Simulation summary

DFT-r2SCAN predicts that the Ca–vacancy pair moving on the In sublattice in InP (path: the lowest for long-range travel, charge -4) (remark: the pair may not be bound; a rival form or path lies close; this method missed its lab check) has a minimum eigenvalue of ΔPij = Pij(saddle) − ⟨Pij(ground state)⟩, averaged over orientations, P being the elastic dipole tensor (positive for expansion) of -7.9 eV, a middle eigenvalue of ΔP = P_saddle − ⟨P_ground state⟩, with ⟨ ⟩ the average over orientations (positive for lattice expansion) of -0.1 eV and a highest principal value of the activation elastic dipole tensor (saddle point minus orientation-averaged ground state, positive for expansion) of 2.3 eV.
DFT-HSE06 gives Ta migration by the interstitial mechanism in cubic Y2O3 [Ia-3] (path: the lowest for long-range travel, charge +2) (remark: a change of spin could lower the barrier; the supercell may bias an open shell's anisotropy; not checked against measurements) a minimum eigenvalue of ΔPij = Pij(saddle) − ⟨Pij(ground state)⟩, averaged over orientations, P being the elastic dipole tensor (positive for expansion) of -12.4 eV, a middle eigenvalue of ΔP = P_saddle − ⟨P_ground state⟩, with ⟨ ⟩ the average over orientations (positive for lattice expansion) of 1.0 eV and a highest principal value of the activation elastic dipole tensor (saddle point minus orientation-averaged ground state, positive for expansion) of 14.5 eV.
DFT-PBEsol predicts that interstitial Al diffusion in α-quartz GeO2 [P3_121, No. 152] (path: the lowest for long-range travel, charge +1) (remark: not checked against measurements) has a minimum eigenvalue of ΔPij = Pij(saddle) − ⟨Pij(ground state)⟩, averaged over orientations, P being the elastic dipole tensor (positive for expansion) of -10.1 eV, a middle eigenvalue of ΔP = P_saddle − ⟨P_ground state⟩, with ⟨ ⟩ the average over orientations (positive for lattice expansion) of -6.9 eV and a highest principal value of the activation elastic dipole tensor (saddle point minus orientation-averaged ground state, positive for expansion) of -3.5 eV.
DFT-HSE06 predicts that Pt migration by the interstitial mechanism in zinc-blende GaAs [F-43m] (path: the lowest for long-range travel, charge 0) (remark: the same calculation in r2SCAN missed its lab check) has a minimum eigenvalue of ΔPij = Pij(saddle) − ⟨Pij(ground state)⟩, averaged over orientations, P being the elastic dipole tensor (positive for expansion) of -2.9 eV, a middle eigenvalue of ΔP = P_saddle − ⟨P_ground state⟩, with ⟨ ⟩ the average over orientations (positive for lattice expansion) of -0.3 eV and a highest principal value of the activation elastic dipole tensor (saddle point minus orientation-averaged ground state, positive for expansion) of 0.9 eV.